Simulation summary

## LaRuCoSi2 [No. 119]
PBEsol results
heat of formation: -0.8 eV atom⁻¹

## NiIr2Si2 [No. 164]
r2SCAN results
heat of formation: -0.6 eV atom⁻¹

## Nb4CrB6 [Cmmm]
RPA@PBEsol results
remark: doubtful: it includes the strain energy of another functional's geometry
heat of formation: -0.7 eV atom⁻¹

## Mo2PdNiSi2 [No. 216]
PBEsol results
heat of formation: 0.1 eV atom⁻¹

## Sr3NiO [Pm-3m]
HSE06 results
remark: doubtful: it includes the strain energy of another functional's geometry
heat of formation: -0.9 eV atom⁻¹

## ordered Hf0.75Zr0.25Sb0.5As0.5 [No. 187]
optPBE-vdW results
remark: doubtful: it includes the strain energy of another functional's geometry
heat of formation: -0.8 eV atom⁻¹

## CoAuIn [No. 74]
PET-OMat-S (machine-learned potential) results
heat of formation: 0.0 eV atom⁻¹

## CaHfSiGeO7 [No. 1]
r2SCAN results
heat of formation: -3.1 eV atom⁻¹

## Sc4IrCu2Zn [No. 166]
LDA results
remark: doubtful: it includes the strain energy of another functional's geometry
heat of formation: -0.5 eV atom⁻¹

## Ba2GeSe4 [No. 11]
PET-OMAD-S (machine-learned potential) results
heat of formation: -1.3 eV atom⁻¹

## BaPbTa2O6 [No. 123]
mBEEF results
heat of formation: -2.6 eV atom⁻¹

## Mo3PtS7Te [No. 6]
rev-vdW-DF2 results
heat of formation: -0.7 eV atom⁻¹